When a H_i-Sr_Hf pair in monoclinic hafnia [P21/c] (net spin 1 μB at charge 0 and 0 μB at charge -1) is calculated with HISS (remark: one charge is never the lowest (negative U); the host also self-traps holes; such values missed their lab check), the vertical photoionization energy (hole release from charge 0) is 3.15 eV.
We ran DFT (r2SCAN) on a v_Si-Sb_Si pair in silicon-I (net spin 1 μB at charge 0 and 0 μB at charge -1, in a metastable form at charge 0) (remark: the spin is unsure; may be a broken-symmetry spin state; it has rearranged away from the named sites; a lower electronic state was found; such energies were too low in their lab check) and found that its vertical photoionization energy (electron release from charge -1) is 0.39 eV and its vertical emission energy if radiative (hole capture at charge -1) is 0.38 eV.
When the Hg_Zr defect in monoclinic zirconium dioxide (net spin 1 μB at charge -3 and 0 μB at charge -4) is calculated with DFT (r2SCAN) (remark: one charge is never the lowest (negative U); it has rearranged away from the named sites; such energies were too low in their lab check), the vertical photoionization energy (electron release from charge -4) is 2.44 eV.
We ran hybrid DFT (HSE06) on Hg on Si's site in beta-Si3N4 [P63/m] (net spin 1 μB at charge -3 and 0 μB at charge -4) (remark: it has rearranged away from the named sites; one charge is never the lowest (negative U); an unsure charge correction; such energies were too low in their lab check) and found that its vertical photoionization energy (electron release from charge -4) is 1.89 eV and its vertical emission energy if radiative (hole capture at charge -4) is 3.88 eV.
We ran hybrid DFT (HSE06) on a v_Ga-As_N pair in alpha-gallium(III) nitride (net spin 1 μB at charge -2 and 0 μB at charge -3) (remark: such energies were too low in their lab check) and found that its vertical photoionization energy (electron release from charge -3) is 0.71 eV and its vertical emission energy if radiative (hole capture at charge -3) is 2.51 eV.
When the As_O defect in β-gallium(III) oxide [C2/m] (on the O site with 3 Ga neighbours at a mean 1.91 Å, net spin 1 μB at charge 0 and 0 μB at charge -1) is calculated with DFT (r2SCAN) (remark: one charge is never the lowest (negative U); such energies were too low in their lab check), the vertical photoionization energy (electron release from charge -1) is 1.87 eV.
We ran DFT (r2SCAN) on the Nb_Si defect in α-quartz silicon dioxide (net spin 2 μB at charge -1 and 1 μB at charge -2) (remark: a lower electronic state was found; such energies were too low in their lab check) and found that its vertical photoionization energy (electron release from charge -2) is 3.59 eV and its vertical emission energy if radiative (hole capture at charge -2) is 3.02 eV.
We ran HISS on vanadium on the Ga site in monoclinic InGaZnO4 (IGZO) [P2/m] (with its cations ordered, net spin 1 μB at charge +1 and 2 μB at charge 0) (remark: such values missed their lab check) and found that its vertical photoionization energy (electron release from charge 0) is 2.74 eV and its vertical emission energy if radiative (hole capture at charge 0) is 1.31 eV.
We ran hybrid DFT (HSE06) on the v_Ga defect in CuAu-type In0.5Ga0.5As (net spin 1 μB at charge -2 and 0 μB at charge -3) (remark: such energies were too low in their lab check) and found that its vertical photoionization energy (electron release from charge -3) is 0.19 eV and its vertical emission energy if radiative (hole capture at charge -3) is 0.44 eV.
When interstitial Ag in 4H-SiC [P63mc] (net spin 0 μB at charge +1 and 1 μB at charge 0) is calculated with HISS (remark: one charge is never the lowest (negative U); such values missed their lab check), the vertical photoionization energy (electron release from charge 0) is 1.90 eV and the vertical emission energy if radiative (hole capture at charge 0) is 1.78 eV.
We ran DD-r2SCAN on a H_i-v_O pair in zincite (zinc(II) oxide) (net spin 0 μB at charge +3 and 1 μB at charge +2, in a metastable form at charge +3) (remark: one charge is never the lowest (negative U); the pair isn't bound at some charges; such values missed their lab check) and found that its vertical photoionization energy (electron release from charge +2) is 2.89 eV and its vertical emission energy if radiative (hole capture at charge +2) is 0.46 eV.
We ran hybrid DFT (HSE06) on a vacancy of N in wurtzite AlN [P63mc] (net spin 0 μB at charge -1 and 1 μB at charge -2) (remark: the spin is unsure; a lower electronic state was found; such energies were too low in their lab check) and found that its vertical photoionization energy (electron release from charge -2) is 1.21 eV and its vertical emission energy if radiative (hole capture at charge -2) is 4.38 eV.
When O on Ge's site in diamond-cubic Ge [Fd-3m] (net spin 1 μB at charge -1 and 0 μB at charge -2) is calculated with DFT (r2SCAN) (remark: it has rearranged away from the named sites; such energies were too low in their lab check), the vertical photoionization energy (electron release from charge -2) is 0.13 eV and the vertical emission energy if radiative (hole capture at charge -2) is 0.32 eV.
When the Au_i defect in corundum (aluminum oxide) (net spin 0 μB at charge +1 and 1 μB at charge 0, in a metastable form at charge 0) is calculated with HISS (remark: one charge is never the lowest (negative U); it has rearranged away from the named sites; such values missed their lab check), the vertical photoionization energy (electron release from charge 0) is 3.63 eV and the vertical emission energy if radiative (hole capture at charge 0) is 5.81 eV.
When W on Hf's site in HfZrO4 [Pc] (net spin 1 μB at charge -5 and 0 μB at charge -6) is calculated with HISS (remark: one charge is never the lowest (negative U); the same atoms are lower as another defect; a lower electronic state was found; an unsure charge correction; such values missed their lab check), the vertical photoionization energy (electron release from charge -6) is 1.27 eV.